When NaLaHfTiO6 [F-43m] is calculated with r2SCAN (remark: doubtful), the hole mass (harmonic mean over directions) is 1.396 m_e.
When Ca2TiSnO6 [Fm-3m, cubic] is calculated with vdW-DF-C09 (remark: doubtful), the hole mass (harmonic mean over directions) is 1.127 m_e.
When BiGe2SbTe5 [P3m1] is calculated with rVV10, the hole mass (harmonic mean over directions) is 0.084 m_e.
When Cd2MgS3 [P3m1, trigonal] (+1.2% isotropic strain within the (0001) plane) is calculated with GLLB-SC, the hole mass (harmonic mean over directions) is 0.500 m_e.
When InGaO3 [R-3] (-1.2% biaxial strain in the (0001) plane) is calculated with PBEsol, the hole mass (harmonic mean over directions) is 1.508 m_e, the energy relative to the unstrained cell is 4.083 meV/atom and the mean in-plane stress, positive in tension is -4.647 GPa.
When Mg2TiGeO6 [R3, rhombohedral] (+1% isotropic strain within the (0001) plane) is calculated with BLYP (remark: doubtful), the hole mass (harmonic mean over directions) is 1.849 m_e.
When Mg2ZrTiO6 [P4/mmm, tetragonal] is calculated with PBEsol (remark: doubtful), the hole mass (harmonic mean over directions) is 1.577 m_e.
When CdInAlO4 [R3m, rhombohedral] (+2% strain applied along the [11-20] axis) is calculated with r2SCAN+D4 (remark: doubtful: the differences between the cells may be largely numerical noise or rounding), the hole mass (harmonic mean over directions) is 2.815 m_e.
When ScInGa2O6 [R3, rhombohedral] (+0.75% isotropic strain within the (0001) plane) is calculated with PBEsol (remark: doubtful), the hole mass (harmonic mean over directions) is 2.040 m_e.
When WMoS3Se [Cm, monoclinic] (-1% isotropic strain within the (100) plane) is calculated with GFN1-xTB (tight binding), the hole mass (harmonic mean over directions) is 1.551 m_e.
We ran PBE+D2 on Al3PAsSb [P3m1] (at 6 GPa) and found that its hole mass (harmonic mean over directions) is 0.261 m_e.
We ran PBE on SrAl2TiO6 [R32, rhombohedral] and found that its hole mass (harmonic mean over directions) is 1.389 m_e.